Calculated properties

We ran r2SCAN on orthorhombic YAl(001) surface (space group Cmcm, #63) (4.4 Å film) (remark: doubtful: it includes the strain energy of another functional's geometry) and found that its surface energy is 1.3 J m⁻². We ran PBEsol on Ta5TiFe2 (space group P-4m2) and found that its atomic volume is 16 Å^3/atom. When Ti substituting for V in TaNb2VN4 (space group P-6m2) (1 in 4) is calculated with PBEsol, the substitution energy E$_{sub}$ is -0.9 eV. When trigonal ordered GaTe$_{0.5}$Se$_{0.5}$ (space group P3m1, #156) is calculated with r²SCAN+D3(BJ), the atomic volume is 27 Å^3/atom.